DFT results

NiScF$_5$ [C2/c], neutral point defect V$_\text{F}$ (3-fold site), 28-site supercell, all Δμ = 0 relative to the elemental phases by r2SCAN (remark: not the ground state) -> defect formation energy 5.05 eV
Ta3W3Mo2 [Amm2], neutral Mo-on-Ta antisite (next to 2 Mo, 2 Ta and 4 W), 32-atom cell, from the pure elements by PBEsol -> defect formation energy 0.00 eV
Al$_5$GaP$_2$As$_4$ [P3m1], neutral point defect V$_\text{Al}$ (site 4 of 5), 48-site supercell, all Δμ = 0 relative to the elemental phases by LDA (remark: doubtful: it includes the strain energy of another functional's geometry) -> defect formation energy 4.71 eV
Pt$_4$LaCa [F-43m], neutral point defect Ca$_\text{La}$, 24-site supercell, all Δμ = 0 relative to the elemental phases by HSE06 (remark: doubtful: it includes the strain energy of another functional's geometry) -> defect formation energy 0.87 eV
ScKSeTe [R3m], neutral point defect Te$_\text{Se}$, 28-site supercell, all Δμ = 0 relative to the elemental phases by HSE06 (remark: doubtful: it includes the strain energy of another functional's geometry) -> defect formation energy 0.78 eV
Zn$_2$Ni$_2$Ca$_3$Sb$_4$ [P-3m1], neutral point defect V$_\text{Sb}$ (4-fold site), 33-site supercell, all Δμ = 0 relative to the elemental phases by HSE06 (remark: doubtful: it includes the strain energy of another functional's geometry) -> defect formation energy 1.44 eV
Ga$_2$In$_3$P$_4$Sb [P1], neutral point defect Ga$_\text{In}$ (site 1 of 3), 40-site supercell, all Δμ = 0 relative to the elemental phases by LDA (remark: doubtful: it includes the strain energy of another functional's geometry) -> defect formation energy -0.10 eV
CdBa$_2$H$_6$ [I4/mmm], neutral point defect V$_\text{H}$ (12-fold site), 45-site supercell, all Δμ = 0 relative to the elemental phases by r2SCAN+rVV10 -> defect formation energy 1.17 eV
Al$_4$B$_3$P$_3$As$_4$ [R3m], neutral point defect V$_\text{As}$ (site 3 of 4), 56-site supercell, all Δμ = 0 relative to the elemental phases by r2SCAN+D4 (remark: doubtful: it includes the strain energy of another functional's geometry) -> defect formation energy 2.83 eV
Sn$_8$Cu$_7$Au [P-3m1], neutral point defect V$_\text{Cu}$ (site 2 of 4), 48-site supercell, all Δμ = 0 relative to the elemental phases by optPBE-vdW (remark: doubtful: it includes the strain energy of another functional's geometry) -> defect formation energy 0.16 eV
HfTiSe3Te [Pm], neutral Hf vacancy, 24-atom cell, from the pure elements by PET-OMAD-S (machine-learned potential) (remark: doubtful: it includes the strain energy of another functional's geometry) -> defect formation energy 5.44 eV
GeSH$_2$ [Cm], neutral point defect V$_\text{H}$ (site 1 of 2), 36-site supercell, all Δμ = 0 relative to the elemental phases by LDA (remark: doubtful: it includes the strain energy of another functional's geometry) -> defect formation energy 1.06 eV